Calculated properties

| crystal | space group | system | functional | remark | surface energy γ [J/m²] |
|---|---|---|---|---|---|
| CoAg | R$\bar{3}$m | (10$\bar{1}$0)-oriented surface, 3.9 Å thick | BLYP | doubtful: it includes the strain energy of another functional's geometry | 0.8 |
| MgPb | C2/m | (100)-oriented surface, 21.9 Å thick | LDA | doubtful: it includes the strain energy of another functional's geometry | 0.5 |
| cerussite (PbCO$_{3}$) | - | (010)-oriented surface, 10.3 Å thick | MACE-MPA-0 (machine-learned potential) | - | 0.3 |
| K$_{6}$Cl$_{5}$Br | P2/m | (110)-oriented surface, 11.8 Å thick | PBE+D3 | doubtful: it includes the strain energy of another functional's geometry | 0.5 |
| corundum-type In$_{2}$O$_{3}$ | R$\bar{3}$c | (0001)-oriented surface, 4.8 Å thick | PBEsol+D3 | - | 1.5 |
| BaSn | Cmcm | (001)-oriented surface, 11.8 Å thick | SevenNet-l3i5 (machine-learned potential) | - | 0.3 |
| SnP | I4mm | (110) surface, 8.1 Å film | PET-MAD-S 1.6 (machine-learned potential) | - | 0.5 |
| rock-salt RbF | Fm-3m | (001) surface, 16.8 Å film | PBEsol+D3(BJ) | - | 0.4 |
| CaFCl | P63/mmc | (11-20) surface, 5.9 Å film | PBE | - | 0.5 |
| Al$_{2}$NP | R3m | (11$\bar{2}$0)-oriented surface, 5.2 Å thick | PBEsol | - | 0.9 |
| Ga$_{2}$NAs | P3m1 | (11$\bar{2}$0)-oriented surface, 5.4 Å thick | PBE+D3(BJ) | doubtful: it includes the strain energy of another functional's geometry | 0.6 |
| Ni2SiGe | Pmc21 | (010) surface, 16.9 Å film | MACE-MPA-0 (machine-learned potential) | - | 1.9 |
| PdNiSi$_{2}$ | Pmn2$_{1}$ | (010)-oriented surface, 16.0 Å thick | AM05 | doubtful: it includes the strain energy of another functional's geometry | 2.0 |
| PbGeSSe | Pmn2$_{1}$ | (110)-oriented surface, 7.6 Å thick | LDA | doubtful: it includes the strain energy of another functional's geometry | 0.5 |
| TaNbAsP | Imm2 | (010)-oriented surface, 3.4 Å thick | PET-OMAD-S (machine-learned potential) | - | 2.1 |
| SnSi$_{2}$CGe$_{2}$ | Imm2 | (100)-oriented surface, 7.2 Å thick | MACE-MPA-0 (machine-learned potential) | - | 0.8 |
| Ni$_{3}$Sn$_{2}$Sb$_{2}$ | C2/m | (001)-oriented surface, 5.1 Å thick | PBEsol | - | 0.8 |
| TiMo | Cmmm | (010)-oriented surface, 13.9 Å thick | MS2 | doubtful: it includes the strain energy of another functional's geometry | 2.5 |
| TaTiSi2 | Cmmm | (010) surface, 11.4 Å film | PBE | - | 1.3 |
| MoRu | P-6m2 | (11-20) surface, 9.6 Å film | LDA | doubtful: it includes the strain energy of another functional's geometry | 3.2 |
| HfZrNbN3 | P3m1 | (11-20) surface, 7.9 Å film | SevenNet-0 (machine-learned potential) | - | 1.9 |
| BaSi$_{2}$ | P6/mmm | (11$\bar{2}$0)-oriented surface, 4.1 Å thick | PET-MAD-S 1.6 (machine-learned potential) | - | 0.6 |
| In$_{2}$CS | R3m | (11$\bar{2}$0)-oriented surface, 7.7 Å thick | MACE-MPA-0 (machine-learned potential) | - | 0.6 |
| LiNbO3-type LiTaO$_{3}$ | - | (11$\bar{2}$0)-oriented surface, 10.4 Å thick | r2SCAN | - | 1.4 |